Computed values

CrRu3 in P63/mmc, (0001) surface, 10.6 Å film | r2SCAN (remark: doubtful) | magnetic moment per atom 0.28 μB/atom
Ta2VMn3 in P63/mmc | SevenNet-0 (machine-learned potential) | formation energy per atom -0.28 eV/atom
Y6ScAlN8 in P2/m, No. 10, neutral antisite Sc on the Y sublattice (site 1 of 4), 32 atoms per supercell | HSE06 | theoretical maximum gap around the Fermi energy 1.255 eV | theoretical occupied-unoccupied gap 1.255 eV
SrNiCu2 in R-3m, No. 166, (11-20) facet, 4.1 Å thick | PBEsol | electronic density of states near the Fermi level (within about 0.2 eV) 0.614 states/eV per atom
WIrRh in P2_1/m, No. 11, (010) facet, 6.5 Å thick | HISS | theoretical electronic band gap 0.00 eV
RbSc5Te7Se in Cm | M06-HF | theoretical electronic band gap 5.93 eV
La2NiGa10 in I4/mmm, No. 139, (101) facet, 12.7 Å thick | r2SCAN | average nearest-neighbor distance 2.606 Å | extent of the slab's atomic coordinates along the surface normal 12.30 Å | shortest interatomic distance 2.356 Å
Ca5PdAg4 in P4/mmm, No. 123, (101) facet, 14.1 Å thick | optB88-vdW (remark: doubtful: it includes the strain energy of another functional's geometry) | surface energy per unit area 0.91 J/m^2
MoMnAs, (110)-oriented film, thickness t ≈ 8 Å (ordered-cell indices), Fe substitution at the outermost Mn sites | HSE06 | theoretical electronic band gap 0.00 eV
Ba2InPbP in P2_1/m, No. 11 | WC | electronic density of states near the Fermi level (within about 0.2 eV) 0.172 states/eV per atom
V5Se4 in I4/m, No. 87, vanadium-site Pb (7-fold site), 1/15 substitution | PBEsol | substitution energy E_sub 4.51 eV
YbAuSb in P63mc | r2SCAN (remark: doubtful) | formation energy per atom -0.91 eV/atom
BaPdGeSi2 in I4mm, No. 107 | rev-vdW-DF2 (remark: without LO-TO splitting) | highest Γ-point phonon frequency 288 cm^-1
cubic perovskite TlMnCl3, Cl-site I, 1/18 substitution | HSE06 | substitution energy E_sub 1.19 eV
TaCoNiSi3 in R3m, No. 160, Si-site Al (next to 3 Co and 1 Ni), 1/12 substitution | PET-OMAD-S (machine-learned potential) | substitution energy E_sub 0.58 eV
Y2ZnSi in C2/m | LDA | electronic density of states near the Fermi level (within about 0.4 eV) 0.558 states/eV per atom